First-principles data

Within r²SCAN+rVV10, a (001) slab of Ag2GeTe3 in Cc, No. 9 (remark: may be polar) is found to have a surface energy of 0.47 J/m².

A (101) slab of YSbSi2As8Te6 in P-1, No. 2 was studied in r2SCAN meta-GGA (remark: perhaps lowered by a distortion), where its surface energy equals 0.30 J/m².

Within r²SCAN+rVV10, a (111) slab of GeF2 in P212121, No. 19 is found to have a surface energy of 0.28 J/m².

Within r²SCAN+D4, a (10-14) slab of Sb7Te in R3m, No. 160 is found to have a surface energy of 0.34 J/m².

A (010) slab of CuMnS2 (copper manganese sulfide) in Pna21, No. 33 was studied in r2SCAN meta-GGA, where its surface energy equals 0.53 J/m².

A (10-12) slab of LaAuSb (lanthanum gold antimonide) in P63/mmc, No. 194 was studied in r2SCAN meta-GGA, where its surface energy equals 0.84 J/m².

Within r²SCAN+rVV10, a (10-10) slab of CsNdSe2 (cesium neodymium selenide) in P63/mmc, No. 194 is found to have a surface energy of 0.53 J/m².

Within GGA-PBEsol, a (110) slab of NbS2 (niobium sulfide) in I4/m, No. 87 is found to have a surface energy of 0.37 J/m².

A (331) slab of L21 Co2NbAl was studied in r2SCAN meta-GGA, where its surface energy equals 2.87 J/m².

A (116) slab of TiPd4Zn3 intermetallic in I4/mmm, No. 139 was studied in r2SCAN meta-GGA, where its surface energy equals 1.59 J/m².

A (120) slab of Sb2SiSe4 in P42/m, No. 84 was studied in r²SCAN+rVV10, where its surface energy equals 0.29 J/m².

Within r2SCAN meta-GGA, a (10-11) slab of KBa3CaB3N6 in R-3m, No. 166 is found to have a surface energy of 0.91 J/m².

Within r2SCAN meta-GGA, a (110) slab of TaAlSi (tantalum aluminum silicide) in Fdd2, No. 43 is found to have a surface energy of 2.08 J/m².

A (314) slab of Ta3Re4Al intermetallic in I4/mmm, No. 139 was studied in GGA-PBEsol, where its surface energy equals 3.43 J/m².

A (120) slab of ordered In0.5Ga0.5Sb in Pna21, No. 33 was studied in r2SCAN meta-GGA, where its surface energy equals 0.41 J/m².

Within r²SCAN+rVV10, a (130) slab of AsTe5 in Cmmm, No. 65 is found to have a surface energy of 0.27 J/m².

The (001) surface of HfFeAs in Pnma was studied in r2SCAN meta-GGA, where its surface energy equals 1.71 J/m².

Within r2SCAN meta-GGA, the (01-12) surface of Ti2TaC3 in P-3m1 is found to have a surface energy of 1.68 J/m².

Within r²SCAN+rVV10, the (0001) surface of Nb3Si2Se4S2F6 in P3 is found to have a surface energy of 0.09 J/m².

A (010) slab of ordered Hf1.5Zr1.5O5Se in P21/c, No. 14 was studied in r²SCAN+rVV10, where its surface energy equals 1.92 J/m².

Within r2SCAN meta-GGA, a (102) slab of YBiO (yttrium bismuth oxide) in P4/nmm, No. 129 is found to have a surface energy of 0.43 J/m².

Within r²SCAN+U, a (01-12) slab of W2O3 (tungsten oxide) in R-3c, No. 167 is found to have a surface energy of 1.53 J/m².

Within r2SCAN meta-GGA, the (012) surface of TiNb2Co2NiSi3 in Pnma (no spin) is found to have a surface energy of 2.94 J/m².

Within r²SCAN+rVV10, a (012) slab of orthorhombic PdSi is found to have a surface energy of 1.52 J/m².